Simulation summary

r2SCAN+rVV10 predicts that (001)-oriented polar orthorhombic ZrO₂ (space group Pca2_1) between short-circuited titanium-terminated TiN(111) electrodes (8 cation planes thick, rock-salt TiN strained to fit the film, abrupt single-domain model, polarization counted from cubic fluorite, with 1/2 O added and 1/2 H added for each outermost cation at its top interface, polarized away from the top interface) (remark: the same calculation in HSE06 missed its lab check; a band edge is near the Fermi level in r2SCAN+rVV10, so carriers may spill into the film; electrons in the film probably pin an interface's barrier) has an electron SBH at the interface on the tail side of the polarization vector of 0.81 eV, an electron barrier height for polarization directed toward the interface of 0.22 eV, a hole barrier Φh at the interface with negative bound polarization charge of 3.61 eV and an EF − EV at the interface that the polarisation points towards of 4.20 eV. spin-polarized r2SCAN+rVV10 on geometries relaxed without spin gives a short-circuit capacitor model of (001) ZrO₂ in the monoclinic P21/c structure, contacted on both sides by IrO₂(100) with O termination (8 cation planes thick, clamped to the polar phase's lattice, twofold axis a along the polar phase's long axis, rutile IrO2 strained to fit the film, single domain) (remark: the same calculation in HSE06 missed its lab check; an electrode reconstructed) an average electron Schottky barrier of the top and bottom interfaces of 2.08 eV and an average p-type Schottky barrier height of the two interfaces of 2.11 eV.